Simulation summary

alpha-quartz SiO2 [P3221], P on O's site, charge 0, C1 symmetry
functional: RPBE at r²SCAN's lattice
mean separation of the defect's phosphorus atom from 2 neighbouring silicon atoms: 2.166 Å